First-principles data

We ran GGA-PBEsol on an individual In adatom at the Au(111) B-step with triangular microfacets (remark: the same calculation in r2SCAN+rVV10 missed its lab check on metal adatoms) and found that its adatom adsorption energy at the lower step edge, referenced to the isolated atom (negative if bound) is -3.674 eV.